Computed values

Pt2RuTiSi5 in P3m1; DFT (r2SCAN); power reflection coefficient at 589 nm: 41.54 %; RI at 589 nm: 3.130; extinction coefficient κ (λ = 589 nm): 2.088; extinction coefficient κ (λ = 193 nm): 2.485
Cu4Ni3Co in P4mm; OFR2; power reflection coefficient at 589 nm: 68.22 %; RI at 589 nm: 2.118; extinction coefficient κ (λ = 589 nm): 4.115; RI at 193 nm: 1.145; extinction coefficient κ (λ = 193 nm): 1.918
CuNi4La2Si3 in P-4m2, under biaxial strain of -1.5% in the (110) plane; DFT (r2SCAN); power reflection coefficient at 589 nm: 52.30 %; RI at 589 nm: 2.661; extinction coefficient κ (λ = 589 nm): 2.985; RI at 193 nm: 1.607; extinction coefficient κ (λ = 193 nm): 1.953
CoNbTa2Zr2 in C2/m; DFT (r2SCAN); power reflection coefficient at 589 nm: 65.20 %; RI at 589 nm: 3.335; extinction coefficient κ (λ = 589 nm): 4.420; RI at 193 nm: 1.397; extinction coefficient κ (λ = 193 nm): 2.476
alpha-CV2, pressure: 2.5 GPa; DFT (r2SCAN); power reflection coefficient at 589 nm: 57.41 %; RI at 589 nm: 3.718; extinction coefficient κ (λ = 589 nm): 3.558; RI at 193 nm: 2.075; extinction coefficient κ (λ = 193 nm): 2.768
Cd4CsN2As in P4/mmm, lattice fixed to that of CsZn4N2As; DFT-PBEsol; power reflection coefficient at 589 nm: 39.04 %; RI at 589 nm: 3.953; extinction coefficient κ (λ = 589 nm): 1.187; RI at 193 nm: 1.444; extinction coefficient κ (λ = 193 nm): 1.743
Al2GaCo3 in P4/mmm; DFT (r2SCAN); power reflection coefficient at 589 nm: 48.88 %; RI at 589 nm: 2.684; extinction coefficient κ (λ = 589 nm): 2.725; RI at 193 nm: 2.644; extinction coefficient κ (λ = 193 nm): 2.208
MgZnSiAl2 in I4mm, under uniaxial strain of +1% in the [110] direction; DFT-PBEsol; power reflection coefficient at 589 nm: 68.12 %; RI at 589 nm: 5.189; extinction coefficient κ (λ = 589 nm): 5.176; extinction coefficient κ (λ = 193 nm): 2.116
Sb3Al5PAs7 in Pm; rSCAN; power reflection coefficient at 589 nm: 40.91 %; RI at 589 nm: 3.849; extinction coefficient κ (λ = 589 nm): 1.595; RI at 193 nm: 1.242; extinction coefficient κ (λ = 193 nm): 2.379
InMg6Ba2 in P-3m1; DFT (r2SCAN); power reflection coefficient at 589 nm: 68.52 %; RI at 589 nm: 1.860; extinction coefficient κ (λ = 589 nm): 3.931; RI at 193 nm: 0.366; extinction coefficient κ (λ = 193 nm): 1.339
WYAs3 in P21/m, under biaxial strain of -1.5% in the (001) plane; DFT-PBEsol; power reflection coefficient at 589 nm: 40.81 %; RI at 589 nm: 2.667; extinction coefficient κ (λ = 589 nm): 2.139; RI at 193 nm: 1.571; extinction coefficient κ (λ = 193 nm): 1.748
MoTa2S4Se2 in P-6m2, under biaxial strain of +3% in the (0001) plane; r2SCAN+rVV10; power reflection coefficient at 589 nm: 31.95 %; RI at 589 nm: 3.515; extinction coefficient κ (λ = 589 nm): 0.525; RI at 193 nm: 1.831; extinction coefficient κ (λ = 193 nm): 1.833
PdO2F5 in P1, at 0.5 GPa; r2SCAN+D3(BJ); power reflection coefficient at 589 nm: 13.61 %; RI at 193 nm: 0.360; extinction coefficient κ (λ = 193 nm): 1.652
stannite-type SnHgCu2Se4, under biaxial strain of -1.2% in the (001) plane; vdW-DF2; power reflection coefficient at 589 nm: 31.33 %; RI at 589 nm: 2.880; extinction coefficient κ (λ = 589 nm): 1.312; RI at 193 nm: 1.851; extinction coefficient κ (λ = 193 nm): 1.954
Cu2MnGeS4 in I-42m, +2% biaxial strain in the (001) plane, other dimensions held; DFT-PBEsol; power reflection coefficient at 589 nm: 33.51 %; RI at 589 nm: 3.349; extinction coefficient κ (λ = 589 nm): 1.110; RI at 193 nm: 2.047; extinction coefficient κ (λ = 193 nm): 1.504
2H-tungsten ditelluride, under uniaxial strain of +1.5% in the [11-20] direction; hybrid DFT (HSE06); power reflection coefficient at 589 nm: 40.22 %; RI at 589 nm: 4.334; extinction coefficient κ (λ = 589 nm): 0.741; RI at 193 nm: 1.542; extinction coefficient κ (λ = 193 nm): 2.501
RbIBr6 in R-3m; DFT (r2SCAN) (remark: doubtful: two programs disagree under PBEsol); power reflection coefficient at 589 nm: 48.02 %; extinction coefficient κ (λ = 589 nm): 2.529
GaY3O6 in Cmc21, pressure: 10 GPa; HSE06+BSE; power reflection coefficient at 589 nm: 11.93 %; RI at 589 nm: 2.055
HNiO2 in Pmn21; BEEF-vdW; power reflection coefficient at 589 nm: 32.56 %; RI at 589 nm: 2.659; extinction coefficient κ (λ = 589 nm): 1.544; RI at 193 nm: 0.918; extinction coefficient κ (λ = 193 nm): 1.217
Pt12Rh2Ir in I4/m; TPSS; power reflection coefficient at 589 nm: 78.38 %; RI at 589 nm: 2.046; extinction coefficient κ (λ = 589 nm): 5.346; RI at 193 nm: 1.234; extinction coefficient κ (λ = 193 nm): 1.279
CoPtCuAl5 in P4mm; DFT-PBEsol; power reflection coefficient at 589 nm: 69.80 %; RI at 589 nm: 2.389; extinction coefficient κ (λ = 589 nm): 4.489; extinction coefficient κ (λ = 193 nm): 1.974
Pb7Si2C3 in P3m1; DFT-PBEsol; power reflection coefficient at 589 nm: 65.02 %; RI at 589 nm: 2.293; extinction coefficient κ (λ = 589 nm): 3.921; RI at 193 nm: 1.056; extinction coefficient κ (λ = 193 nm): 2.043
PtCo3Al4 in P4/mmm, +1.5% uniaxial strain along [110], other dimensions held; DFT-PBEsol; power reflection coefficient at 589 nm: 47.57 %; RI at 589 nm: 2.622; extinction coefficient κ (λ = 589 nm): 2.624; RI at 193 nm: 2.069; extinction coefficient κ (λ = 193 nm): 2.370
AuZn2Ge in P4/mmm; DFT (r2SCAN); power reflection coefficient at 589 nm: 75.93 %; RI at 589 nm: 2.610; extinction coefficient κ (λ = 589 nm): 5.508; RI at 193 nm: 0.838; extinction coefficient κ (λ = 193 nm): 1.902